Simulation summary

Pt6Cu5Al(010) (Cmmm) (film 17.6 angstroms in thickness) was studied in HSE (remark: doubtful: it includes the strain energy of another functional's geometry), where its surface energy equals 1.8 J/m². ordered InP0.6Sb0.4(100) (C2) (film 9.7 angstroms in thickness) was studied in r²SCAN, where its surface energy equals 0.8 J/m².